Calculations on orthorhombic SiSe$_2$ ((100) biaxial strain, ε$_∥$ = +3%, ε$_⊥$ = 0) with r2SCAN+D3(BJ) yield an average distance from each atom to its closest neighbor of 2.293 angstrom, a minimum first-shell distance around Si of 2.293 angstrom and a distance from silicon to the furthest atom in its first coordination sphere of 2.293 angstrom.

Calculations on Co2Ag2In3Al3 (Pm) (-4.5% biaxial strain in the (001) plane, other dimensions held) with PBEsol yield an average distance from each atom to its closest neighbor of 2.437 angstrom, a minimum first-shell distance around Al of 2.302 angstrom and a distance from aluminum to the furthest atom in its first coordination sphere of 2.989 angstrom.

With PBE, we obtain for CdHg$_5$Te$_6$ (C2, monoclinic) ((001) biaxial strain, ε$_∥$ = +3%, ε$_⊥$ = 0) an average distance from each atom to its closest neighbor of 2.742 angstrom, a minimum first-shell distance around Cd of 2.835 angstrom and a distance from cadmium to the furthest atom in its first coordination sphere of 3.046 angstrom.

With PBEsol, we obtain for ZnHgSeTe (R3m, rhombohedral) ((10$\bar{1}$0) biaxial strain, ε$_∥$ = -4.5%, ε$_⊥$ = 0) an average distance from each atom to its closest neighbor of 2.514 angstrom, a minimum first-shell distance around Zn of 2.462 angstrom and a distance from zinc to the furthest atom in its first coordination sphere of 2.565 angstrom.

Calculations on TiSn3O6 (P4/mmm) (on the lattice of TiPb3O6) with PBEsol yield an average distance from each atom to its closest neighbor of 2.166 angstrom and a mean radius of the first coordination shell around the tin site of 2.725 angstrom.

Calculations on monoclinic Ga$_2$S$_3$ (sheared by +4.5% between the [100] and [010] axes) with PBE yield an average distance from each atom to its closest neighbor of 2.287 angstrom, a minimum first-shell distance around S of 2.240 angstrom and a distance from sulfur to the furthest atom in its first coordination sphere of 2.382 angstrom.

With PBE+D3(BJ), we obtain for CuTe$_2$Br (P2$_1$/c, monoclinic) (cell parameters taken from CuTe$_2$I) an average distance from each atom to its closest neighbor of 2.535 angstrom and an average nearest-neighbor distance at the 2-coordinate Br site of 2.520 angstrom.

Calculations on TiVO$_4$ (Cmmm, orthorhombic) ((100) biaxial strain, ε$_∥$ = -2.4%, ε$_⊥$ = 0) with PBEsol yield an average distance from each atom to its closest neighbor of 1.893 angstrom, a minimum first-shell distance around V of 1.872 angstrom and a distance from vanadium to the furthest atom in its first coordination sphere of 1.919 angstrom.